compound, case, theory, remark, a_iso(¹⁷O) [MHz], anisotropic ¹⁷O hyperfine coupling constant b (A∥ = a + 2b) [MHz], CQ(¹⁷O) [MHz], net spin within the atom's Voronoi cell [electrons]
baddeleyite (ZrO2), "niobium–strontium defect pair (Nb_Zr–Sr_Zr), charge 0, spin 1/2, about C1 symmetry, nucleus: O with 2 Zr at 2.04 to 2.10 Å, 1 O at 2.09 Å and 1 Sr at 2.38 Å, with the most spin", DD-PBE0 on HSE06 geometries, this charge is never the stable one, -51.6, -85.9, -8.50, 0.529